Computed values

Compound & Case & Theory & Remark & Result \\
\hline
defect complex of an oxygen vacancy and an added sulfur atom near the a-Al$_2$O$_3$/a-InGaZn$_4$O$_7$ heterointerface & depth in a-Al$_2$O$_3$ = 0.2 Å, relative to interface 1 & HISS & one site in one model; the passivant doesn't stay bonded at the defect; includes a wider rearrangement of the stack; the same calculation in HSE06 missed its lab check & Fermi level above the amorphous InGaZn$_4$O$_7$ VBM at which charge states +6 and 0 have equal formation energy 1.91 eV \\
C_O point defect close to the interface of amorphous HfO$_2$ on amorphous InGaZn$_4$O$_7$ & depth in a-HfO$_2$ = 0.2 Å, relative to interface 1 & HSE & one site in one model; one charge is only metastable; includes a wider rearrangement of the stack; this method missed its lab check & Fermi level above the amorphous InGaZn$_4$O$_7$ VBM at which charge states +4 and +3 have equal formation energy 3.95 eV; Fermi level above the amorphous InGaZn$_4$O$_7$ VBM at which charge states +4 and 0 have equal formation energy 3.16 eV; Fermi level above the amorphous InGaZn$_4$O$_7$ VBM at which charge states +3 and +2 have equal formation energy 2.58 eV; Fermi level above the amorphous InGaZn$_4$O$_7$ VBM at which charge states +2 and +1 have equal formation energy 3.49 eV; Fermi level above the amorphous InGaZn$_4$O$_7$ VBM at which charge states +1 and 0 have equal formation energy 2.62 eV; Fermi level above the amorphous InGaZn$_4$O$_7$ VBM at which charge states 0 and -1 have equal formation energy 4.22 eV \\